DFT results

rev-vdW-DF2 predicts that AlCpCl adsorbed on Al/Co-terminated CoAl(110) has a minimum bond length from adsorbed-species aluminum to surface cobalt of 2.42 Å, a shortest aluminum-aluminum bond from adsorbate to surface of 2.54 Å, a minimum bond length from adsorbed-species carbon to surface cobalt of 2.08 Å, a minimum bond length from adsorbed-species carbon to surface aluminum of 2.28 Å, an intra-adsorbate Al–C bond length of 2.18 Å and a maximum C-C bond length within the adsorbate of 1.52 Å.